First-principles data

HSE06 run on Hf3Cu4Si4 (C2/m, no. 12), neutral copper on the hafnium site (6-fold site), 33-atom simulation cell finished: mean density of states in a window of roughly ±0.4 eV centred on E_F = 0.263 states/eV per atom
GGA-PBEsol run on BaSrHfZrO6 (P21), Rb substituting for Ba, 1 in 4 finished: energy of substitution = 4.59 eV
OFR2 run on Sc3InC (R-3m, no. 166), phosphorus incorporated on the carbon sublattice, 1 out of 7 (remark: doubtful: it includes the strain energy of another functional's geometry) finished: energy of substitution = -0.11 eV
r²SCAN run on Ir5Pt (Cmmm), (010) surface, 11.6 Å film finished: average nearest-neighbor distance ⟨d_NN⟩ = 2.674 Å, film thickness t from the outermost nuclear positions = 9.524 Å, minimum atomic pair distance r_min = 2.665 Å
r²SCAN run on tantalum(IV) chloride (C2/m, no. 12), neutral vacancy on the chlorine sublattice (site 3 of 3), 40-atom simulation cell finished: net spin magnetization integrated over the cell = 1 Bohr magnetons, largest on-site spin moment = 0.307 Bohr magnetons
PET-MAD-S 1.6 (machine-learned potential) run on Y3Ni8Ag (R3m, no. 160), scandium incorporated on the yttrium sublattice (next to 12 Ni and 4 Y), 1 out of 9 finished: energy of substitution = -0.24 eV
GGA-PBEsol run on Fe2CoPt (P-6m2, no. 187), aluminum incorporated on the platinum sublattice, 25% Al doping finished: a = 2.597 Å, lattice parameter c = 8.280 Å, mean distance between the dopant and its 12 nearest neighbours = 2.626 Å, relative change in volume per atom = -1.996 %
BEEF-vdW run on Pt3Cu2Al3 (P4mm, no. 99), neutral platinum on the aluminum site (next to 6 Al, 4 Cu and 2 Pt), pure-element reservoirs, 32-atom supercell (remark: doubtful: it includes the strain energy of another functional's geometry) finished: defect formation energy = -0.92 eV
HSE06 run on IrRh2Al3 (P4/mmm), (101) surface, 11.3 Å film finished: computed energy band gap = 0.00 eV
GGA-PBEsol run on Ag5BiTe6 (C2/m, no. 12), neutral interstitial tellurium, 36-atom simulation cell finished: mean density of states in a window of roughly ±0.4 eV centred on E_F = 0.457 states/eV per atom
r2SCAN+D3(BJ) run on chalcopyrite cadmium silicon diarsenide, germanium incorporated on the cadmium sublattice, 1 out of 10 finished: computed energy gap between occupied and unoccupied states = 0.408 eV
HSE06 run on InSnI3 (C2/m, no. 12) finished: minimum atomic pair distance r_min = 2.980 Å